DFT (PBEsol) predicts that the point defect Ni_Ir in IrAl intermetallic (Pm-3m) (remark: it's magnetic in only some functionals) has a Ni defect site moment along the supercell's total magnetic moment of 0.00 Bohr magnetons.
RPBE predicts that the point defect Ni_Si in RhSi (rhodium silicide) (Pnma) (remark: it's magnetic in only some functionals) has a Ni defect site moment along the supercell's total magnetic moment of 0.65 Bohr magnetons.
RPBE gives the point defect Ni_Si in MoSi2 (molybdenum disilicide) (I4/mmm) (remark: it's magnetic in only some functionals) a Ni defect site moment along the supercell's total magnetic moment of 0.00 Bohr magnetons.
DFT (PBEsol) predicts that the point defect Ni_Al in Ru2Al3 intermetallic (I4/mmm) (Wyckoff position 4e (Al)) (remark: it's magnetic in only some functionals) has a Ni defect site moment along the supercell's total magnetic moment of 0.00 Bohr magnetons.